Computed values

As measured, Cu3Al (bcc, Im-3m) has a Young's modulus of 81.4 GPa (polycrystal, 873 K).
Task: estimate the r²SCAN result for 2H Cu3Al martensite.
Answer: shear modulus 53 GPa and Young's modulus 143 GPa